HSE06 run on YAG (Y3Al5O12), iridium-on-yttrium substitution finished: zero-phonon energy for electron capture at a centre of charge +1 = 3.49 eV, relaxation energy E_rel (electron capture, initial charge +1) = 1.53 eV, average phonon energy for electron capture in charge state +1 = 70 meV, classical energy barrier to non-radiative electron capture by the defect in charge state +1 = 0.62 eV, PL band maximum ħω_max for radiative capture of a CBM electron in charge state +1 = 1.95 eV, FWHM at 300 K of the luminescence from electron capture by a centre of charge +1 = 0.83 eV
DD-RSH-CAM run on Al8SbAs7 [F-43m], interstitial Fe, an ordered alloy (remark: a lower state may be missing; this method missed its lab check on levels) finished: zero-phonon energy for electron capture at a centre of charge +2 = 1.00 eV, relaxation energy E_rel (electron capture, initial charge +2) = 0.47 eV, PL band maximum ħω_max for radiative capture of a CBM electron in charge state +2 = 0.53 eV, FWHM at 300 K of the luminescence from electron capture by a centre of charge +2 = 0.38 eV